We ran r²SCAN+rVV10 on BiSeI [Pnma] and found that its DOS effective mass m_d* of the conduction band is 0.97 m0, its effective density of states at the conduction band edge at 300 K is 2.4e+19 cm⁻³, its energy separation to the next conduction band is 0.00 eV, its effective hole mass is 0.98 m0, its effective hole mass for density of states calculations is 3.0 m0 and its valence-band effective DOS at 300 K is 1.3e+20 cm⁻³.
When Na2PbRhF8 [P2/m] is calculated with DFT-r2SCAN, the DOS effective mass m_d* of the conduction band is 11 m0, the effective density of states at the conduction band edge at 300 K is 9.6e+20 cm⁻³, the ΔE to next CB (same spin) is 0.01 eV, the spin splitting between the conduction band edges is 2.21 eV, the effective hole mass is 2.8 m0 and the effective hole mass for density of states calculations is 2.5 m0.
When orthorhombic LiAc4AgO8 [Cmmm] is calculated with DFT-r2SCAN, the DOS effective mass m_d* of the conduction band is 2.8 m0, the effective density of states at the conduction band edge at 300 K is 1.2e+20 cm⁻³, the energy separation to the next conduction band is 4.13 eV, the effective hole mass is 2.1 m0, the effective hole mass for density of states calculations is 4.8 m0 and the valence-band effective DOS at 300 K is 2.6e+20 cm⁻³.
We ran DFT-r2SCAN on tetragonal NH4Sb4F13 [I-4] and found that its DOS effective mass m_d* of the conduction band is 3.1 m0, its effective density of states at the conduction band edge at 300 K is 1.4e+20 cm⁻³, its energy separation to the next conduction band is 0.40 eV, its effective hole mass is 6.5 m0, its effective hole mass for density of states calculations is 7.0 m0 and its valence-band effective DOS at 300 K is 4.6e+20 cm⁻³.
We ran DFT-r2SCAN on cubic NaCaRhH6 [F-43m] and found that its DOS effective mass m_d* of the conduction band is 1.1 m0, its effective density of states at the conduction band edge at 300 K is 2.8e+19 cm⁻³, its energy separation to the next conduction band is 2.86 eV, its effective hole mass is 8.7 m0, its effective hole mass for density of states calculations is 35 m0 and its valence-band effective DOS at 300 K is 5.2e+21 cm⁻³.
We ran DFT-r2SCAN on trigonal ScInWO6 [P-31c] and found that its DOS effective mass m_d* of the conduction band is 1.9 m0, its effective density of states at the conduction band edge at 300 K is 6.4e+19 cm⁻³, its energy separation to the next conduction band is 0.42 eV, its effective hole mass is 3.8 m0, its effective hole mass for density of states calculations is 15 m0 and its valence-band effective DOS at 300 K is 1.5e+21 cm⁻³.
We ran r²SCAN+rVV10 on rhombohedral K2TlInBr6 [R3] and found that its DOS effective mass m_d* of the conduction band is 1.3 m0, its effective density of states at the conduction band edge at 300 K is 3.9e+19 cm⁻³, its energy separation to the next conduction band is 2.24 eV, its effective hole mass is 1.7 m0, its effective hole mass for density of states calculations is 3.7 m0 and its valence-band effective DOS at 300 K is 1.8e+20 cm⁻³.
We ran r²SCAN+U+rVV10 on trigonal RbPbVCl6 [P312] and found that its DOS effective mass m_d* of the conduction band is 7.0 m0, its effective density of states at the conduction band edge at 300 K is 4.6e+20 cm⁻³, its ΔE to next CB (same spin) is 1.38 eV, its spin splitting between the conduction band edges is 1.27 eV, its effective hole mass is 3.1 m0 and its effective hole mass for density of states calculations is 3.2 m0.